First-principles data

formation of N2* and O* from N2O* on the Ru(0001) slab with Cp preadsorbed at a surface density of 1.9 nm⁻², 1.59 nm² cell by rev-vdW-DF2 → transition-state N–O bond length for the bond being broken 1.68 Å, modulus of the imaginary harmonic frequency of the transition structure on a rigid slab 431 1/cm, net charge on the adsorbate at the saddle point (Bader partitioning) -1.31 e, ΔZPE‡ (forward) -0.03 eV